Simulation summary

## CaGd2InN [P4/mmm]
DFT (r2SCAN) results
highest magnetic moment on any atom: 7.01 μB
μ0M: 0.00 T
magnitude of the spin polarisation P at the Fermi energy: 0.0 %
lowest energy among non-FM spin configurations, referenced to FM: -35 meV per magnetic atom

## monoclinic BaCo₂(PO₄)₂·H₂O [C2]
r2SCAN+U results
highest magnetic moment on any atom: 2.60 μB
μ0M: 0.00 T
lowest energy among non-FM spin configurations, referenced to FM: -7 meV per magnetic atom